Calculated properties

MACE-MPA-0+D3(BJ) (machine-learned potential) gives Mo3Se8W (Imm2) an atomic volume of 20.5 Å³/atom.
DFT (PBEsol) predicts that the point defect Pb_Si (site 3 of 3) in GaIr3Si4Y2 (C222) (on 1 of 12 sublattice sites) has a substitutional energy of 1.75 eV.
DFT (PBEsol) gives AlAsGa3P3 (Pm) an atomic volume of 20.8 Å³/atom.
DD-RSH-CAM predicts that Ag2In2SSe3 (C2) has a calculated energy gap of 1.41 eV.
PET-OMat-S+D3(BJ) (machine-learned potential) predicts that the point defect Li_i^{×} in Br6Li2Pd (P-31m) (27-atom simulation cell, with respect to the elemental phases) has an E_f of -2.58 eV.
DFT (r2SCAN) predicts that the point defect As_N (site 6 of 7) in Ga3In4N7 (Cm) (on 1 of 21 sublattice sites) has an a-axis lattice constant of 5.907 Å, a b of 3.411 Å, a lattice constant c of 19.84 Å, a mean distance between the dopant and its 4 nearest neighbours of 2.472 Å and a relative change in volume per atom of 3.216 %.
hybrid DFT (HSE06) gives Ti4AuN3 (P63/mmc) an elastic constant C33 of 412.8 GPa, an elastic constant C44 of 89.88 GPa and a ν_VRH of 0.285.
hybrid DFT (HSE06) gives the (110) surface plane of Fe5NiPt4 (Pmmm) (8.6 Å thick film) an average DOS within approximately ±0.2 eV of the Fermi level of 0.247 states/eV per atom, a degree of spin polarisation around EF of -19.39 % and a largest local magnetic moment (spin contribution) of 3.619 Bohr magnetons.
DFT (PBEsol) gives the (110) surface plane of Ni2PtRu (P4/mmm) (9.3 Å thick film) a surface energy of 2.69 J/m^2.
vdW-DF2 predicts that the point defect Sb_Si in Cu2ScSi (Cmcm) (on 1 of 8 sublattice sites) (remark: doubtful: it includes the strain energy of another functional's geometry) has a substitutional energy of 0.43 eV.
DFT (PBEsol) gives the (010) surface plane of FeNi5 (Cmmm) (10.4 Å thick film) an average nearest-neighbor distance of 2.413 Å, a geometric slab thickness excluding atomic radii of 8.536 Å and a minimum atomic pair distance r_min of 2.390 Å.
hybrid DFT (HSE06) gives a neutral Al interstitial in ZrIn2Al (I4/mmm) (36-atom cell, from the pure elements) (remark: doubtful: it includes the strain energy of another functional's geometry) an E_f of 1.87 eV.
SevenNet-0 (machine-learned potential) gives Cs2SrSnGeSe4 (Cm) a largest normal-mode wavenumber at the simulation cell's Brillouin-zone center of 202.5 cm⁻¹ and a formation energy referenced to the C2/m phases of Cs2SrSn2Se4 and Cs2SrGe2Se4 of 2.446 meV/atom.
DFT (PBEsol) predicts that the point defect V_Ge^{×} (next to 1 Ge and 3 Si) in CGe4Si9 (Cm) (28-atom supercell) (remark: doubtful: a label or description may not fit the structure that was computed) has an average nearest-neighbor outward relaxation at the defect site of -0.545 Å.
PBEsol+DMFT gives Ag3MnSe4 (I-42m) a largest local d moment surviving at long times in the paramagnet of 3.137 Bohr magnetons and a largest equal-time local magnetic moment of any d shell of 3.447 Bohr magnetons.
TM gives the (110) surface of NiSbO2 (C2221) (8.8 Å film) a calculated energy gap of 0.00 eV.
DFT (PBEsol) predicts that the point defect V_Au^{×} (next to 1 Ag, 5 Au, 3 In and 1 Sb) in AgAu6In2Sb (Cm) (30-atom simulation cell, with respect to the elemental phases) has an E_f of 0.45 eV.
rVV10 gives the point defect I_Te (site 2 of 3) in Sb4Se3Te3 (Cm) (on 1 of 9 sublattice sites) a substitutional energy of -0.26 eV.
hybrid DFT (HSE06) predicts that a neutral Pt vacancy (next to 5 Pd and 7 Pt) in Pt4Pd3 (Immm) (35-atom cell) has an average DOS within approximately ±0.4 eV of the Fermi level of 1.172 states/eV per atom.
r²SCAN+D4 predicts that CuAg3Al4O8 (R-3m) has an atomic volume of 10.6 Å³/atom.
DFT (r2SCAN) gives a neutral Sn-on-Ge antisite in SnGeTe2 (Fdd2) (32-atom cell) an average nearest-neighbor outward relaxation at the defect site of 0.072 Å and a largest displacement magnitude among host-lattice atoms of 0.115 Å.
DFT (r2SCAN) gives Mg5P8 (C2/m) an a-axis lattice constant of 6.419 Å, a b of 11.11 Å and a lattice constant c of 7.028 Å.
DFT (PBEsol) predicts that the (10-11) surface plane of AlB2-type B2Hf (P6/mmm) (19.2 Å thick film) has a work function Φ of 4.36 eV. When B2Hf (P6/mmm) is measured, the work function is 3.85 eV.
TASK gives ClSSc (Pmmn) (remark: doubtful) a hole effective mass (harmonic mean over directions) of 0.737 mₑ.